Task: estimate the HSE06 result for the (110) surface of Hf2NbAg [P4/mmm, no. 123] (7.1 Å film).
Answer: calculated E_gap 0.00 eV